{"formula": "Ba2InO3F", "sg": "P4/nmm", "case": "+2% (001) biaxial strain, out-of-plane dimension fixed", "xc": "r²SCAN", "lowest optical-branch frequency at the BZ center (negative for an imaginary mode) [1/cm]": 40.52, "mean electronic dielectric constant ε_∞": 3.602, "direction-averaged n(0)": 1.898, "birefringence Δn (n_e − n_o)": -0.060}
{"formula": "CdO", "sg": "I4/m", "case": "uniaxial strain ∥ [100]: +2.4%", "xc": "PET-OMAD-S (machine-learned potential)", "lowest optical-branch frequency at the BZ center (negative for an imaginary mode) [1/cm]": 38.99}
{"formula": "V2Sn", "sg": "I4/mmm", "case": "(100) biaxial strain, ε = -2%", "xc": "PBEsol", "lowest optical-branch frequency at the BZ center (negative for an imaginary mode) [1/cm]": 187.0}
{"formula": "W3V", "sg": "Cmmm", "xc": "HISS", "lowest optical-branch frequency at the BZ center (negative for an imaginary mode) [1/cm]": 107.2}
{"formula": "FrAgF5", "sg": "C2/m", "xc": "HSE06", "lowest optical-branch frequency at the BZ center (negative for an imaginary mode) [1/cm]": 33.93}
{"formula": "MoP2", "sg": "Cmc2_1", "case": "uniaxial strain ∥ [100]: -0.5%", "xc": "PET-OMat-S (machine-learned potential)", "lowest optical-branch frequency at the BZ center (negative for an imaginary mode) [1/cm]": 180.9}
{"formula": "VZrCN", "sg": "R3m", "xc": "PBEsol", "lowest optical-branch frequency at the BZ center (negative for an imaginary mode) [1/cm]": 167.8}
{"formula": "CsAu2F3", "sg": "Immm", "case": "in the unit cell of CsAg2F3", "xc": "HSE06", "lowest optical-branch frequency at the BZ center (negative for an imaginary mode) [1/cm]": -74.79}
{"formula": "cubic perovskite KTaO3", "case": "uniaxial strain ∥ [111]: +1%", "xc": "PET-OMAD-S (machine-learned potential)", "lowest optical-branch frequency at the BZ center (negative for an imaginary mode) [1/cm]": 96.75}
{"formula": "Zn2SbBr", "sg": "P-4m2", "xc": "PBEsol", "lowest optical-branch frequency at the BZ center (negative for an imaginary mode) [1/cm]": 49.67}
{"formula": "ordered Zn0.5Hg0.5S0.25Se0.25Te0.5", "sg": "Cmm2", "xc": "r²SCAN", "lowest optical-branch frequency at the BZ center (negative for an imaginary mode) [1/cm]": 20.82}
{"formula": "Au2ZnSiO4", "sg": "I-4", "case": "in the unit cell of Ag2ZnSiO4", "xc": "PBEsol", "lowest optical-branch frequency at the BZ center (negative for an imaginary mode) [1/cm]": -112.8}